1. low-density a-InGaZnO$_{4}$ model with ρ = 4.75 g·cm⁻³, O atom (neighbours Ga at 1.85 Å (which has 4 O), Zn at 1.91 Å (3 O), Ga at 1.92 Å (3 O); 3.11 Å from the defect) at an O vacancy holding two H (charge +1; as H2; the missing O was bonded to 1 Ga and 2 Zn; nearest metals Ga at 1.8 Å, Zn at 2.6 Å, Zn at 2.8 Å, In at 3.1 Å and Ga at 3.7 Å): LAK on r2SCAN geometries (remark: not checked against measurements; a learned potential made the glass; the structure isn't a minimum in HSE06; this form is never the stable one in HSE06) isotropic ¹⁷O hyperfine coupling -101 MHz, principal ¹⁷O hyperfine value (smallest in size) -88.0 MHz, principal ¹⁷O hyperfine value (middle in size) -88.0 MHz, principal ¹⁷O hyperfine value (largest in size) -127 MHz